Calculated properties

DFT (LDA) gives monoclinic MnVTa₂ (space group P2/m, #10) a density of states within about 0.2 eV of the Fermi level of 0.901 states/eV per atom and a mean Fermi velocity of 4.056 10⁵ m/s.
GW (G₀W₀@PBEsol) gives trigonal Zn₃BeS₄ (space group P3m1, #156) ((11-20) in-plane biaxial strain of +2%) a computed smallest direct gap of 3.506 eV.
DFT-r2SCAN predicts that monoclinic Zn₃CdMg₂O₆ (space group Cm, #8) (uniaxial strain ε = -2.25% along [001]) has an energy relative to the unstrained cell of 2.034 meV/atom and a uniaxial stress, positive in tension of -2.255 GPa.
r2SCAN+rVV10 gives rhombohedral AlGaMg₃O₆ (space group R3m, #160) (uniaxial strain ε = +1% along [0001]) a mean electron effective mass of 0.36 m_e.
DFT-r2SCAN predicts that rhombohedral In₂PBi (space group R3m, #160) has a formation energy of -0.1 eV/atom.
PW91 predicts that trigonal WNbCN (space group P3m1, #156) has a density of states within about 0.2 eV of the Fermi level of 0.260 states/eV per atom and a mean Fermi velocity of 3.801 10⁵ m/s.
rVV10 predicts that cubic BAs (space group F-43m) has a computed smallest direct gap of 3.292 eV. In experiments on it, the smallest direct gap is 4.12 eV (298 K, ellipsometry).
MACE-MPA-0 (machine-learned potential) gives B2 RuSc (space group Pm-3m, #221) (remark: without LO-TO splitting) a highest zone-center phonon frequency of 165 cm-1.